{"formula": "zircon-type ZrSiO4", "xc": "r2SCAN with the gap of HSE06, with independent particles", "largest principal refractive index in the long-wavelength limit": 1.93, "E0 (Wemple-DiDomenico model) [eV]": 11.2}
{"formula": "SrLa2WO7", "sg": "No. 14", "xc": "r2SCAN with the gap of HSE06, with independent particles", "largest principal refractive index in the long-wavelength limit": 2.10, "E0 (Wemple-DiDomenico model) [eV]": 8.6}